DFT results

Task: estimate the r²SCAN+rVV10 result for the etch step (*Ge)(*GeH)2GeBr + HBr(g) → (*Ge)(*GeH)GeBr2 + *GeH2 (HBr breaking the Ge-Ge chain bond) on (110) surface of germanium with every outermost atom terminated by a single hydrogen atom (1.36 nm² cell) (remark: its k-points omit Γ, so the gap may be too wide).
Answer: energy of the highest occupied state of the initial slab, referenced to vacuum -5.20 eV, E_LUMO − E_vac of the slab before reaction -3.09 eV, highest occupied orbital energy ε_HOMO of the slab relative to E_vac (post-step, any volatile product removed) -5.38 eV and vacuum-aligned lowest unoccupied level of the product slab, free of gaseous products -3.93 eV